{"compound": "C16H10ClNO2", "space_group": "P-1, triclinic", "method": "r2SCAN+rVV10", "m*_DOS (electrons) [m_e]": 8.4, "effective density of states in the conduction band at room temperature [cm⁻³]": 6.2e+20, "ΔE to next CB [eV]": 0.10, "hole effective mass mh* [m_e]": 18, "valence band DOS mass [m_e]": 8.3, "hole effective density of states (Nv) at room temperature [cm⁻³]": 6e+20}
{"compound": "Ce3PN5", "space_group": "I4/mcm", "method": "r²SCAN", "m*_DOS (electrons) [m_e]": 14, "effective density of states in the conduction band at room temperature [cm⁻³]": 1.3e+21, "energy difference from the first conduction band to the next with the same spin [eV]": 0.00, "spin splitting between the conduction band edges [eV]": 0.40, "hole effective mass mh* [m_e]": 36, "valence band DOS mass [m_e]": 14}